{"compound": "free-standing (101) slab of polar orthorhombic (Pca21) Hf0.5Zr0.5O2 with 8 cation layers", "system": "polar axis c, Hf and Zr in alternate planes, with 3 × (O replaced by 2 F) on each face per 37 Å² cell", "method": "r2SCAN+rVV10", "remark": "not checked against measurements", "mean cation Bader charge in cation layer 1 (counted from the polarization's positive face) [e]": 2.71, "mean cation Bader charge in cation layer 2 (counted from the polarization's positive face) [e]": 2.70, "mean cation Bader charge in cation layer 3 (counted from the polarization's positive face) [e]": 2.68, "mean cation Bader charge in cation layer 4 (counted from the polarization's positive face) [e]": 2.67, "mean cation Bader charge in cation layer 5 (counted from the polarization's positive face) [e]": 2.67, "mean cation Bader charge in cation layer 6 (counted from the polarization's positive face) [e]": 2.69}
{"compound": "free-standing brookite TiO2(001) slab with 6 cation layers", "system": "indexed on a 9.2 × 5.4 × 5.1 Å cell, with 7 H2O taken up on each face per 50 Å² cell", "method": "r2SCAN+rVV10", "remark": "not checked against measurements", "mean cation Bader charge in cation layer 1 (counted from the surface, mean of both faces) [e]": 2.35, "mean cation Bader charge in cation layer 2 (counted from the surface, mean of both faces) [e]": 2.35, "mean cation Bader charge in cation layer 3 (counted from the surface, mean of both faces) [e]": 2.35}